Calculated properties

## gallium arsenide (GaAs) in No. 216, Te_As at the As core of the 90° Shockley partial dislocation, Burgers vector 1/6⟨112⟩, line along ⟨110⟩, glide plane (111), core structure: glide set, with the double-period reconstruction, one defect per 16.0 Å of line
r²SCAN results
remark: this method missed its lab check in Si; includes the potential of a charged line, which depends on the cell
binding energy to the dislocation (positive if they attract, Fermi level at mid-gap, charge -1 at the core and +1 in the bulk): 0.33 eV
binding energy to the dislocation (positive if they attract, charge +1): -0.04 eV

## silicon (Si) in No. 227, interstitial O at the perfect 60° dislocation, Burgers vector 1/2⟨110⟩, line along ⟨110⟩, glide plane (111), core structure: glide set, with a 5/7 ring and its core atoms paired along the line, one defect per 15.4 Å of line
HSE06 on r²SCAN geometries results
remark: the same calculation in r2SCAN missed its lab check
binding energy to the dislocation (positive if they attract, Fermi level 0.23 eV above the valence band): 1.46 eV
binding energy to the dislocation (positive if they attract, Fermi level 0.73 eV above the valence band): 1.46 eV

## silicon carbide (SiC) in No. 186, C vacancy at the C-core 30° Shockley partial in the basal plane, 4H polytype, Burgers vector 1/3⟨1-100⟩, line along ⟨11-20⟩, glide plane (0001), core structure: glide set, with its core atoms paired along the line, one defect per 12.3 Å of line
r²SCAN results
remark: this method missed its lab check in Si
binding energy to the dislocation (positive if they attract, Fermi level at mid-gap, charge 0 at the core and +2 in the bulk): 3.70 eV
binding energy to the dislocation (positive if they attract, charge +1): 3.22 eV
binding energy to the dislocation (positive if they attract, charge 0): 3.76 eV

## molybdenum (Mo) in No. 229, C interstitial at the 1/2⟨111⟩ 71° mixed dislocation, Burgers vector 1/2⟨111⟩, line along ⟨111⟩, glide plane (110), one defect per 8.1 Å of line
r²SCAN on PBEsol geometries results
remark: this method missed its lab check in other metals
binding energy to the dislocation (positive if they attract): 1.50 eV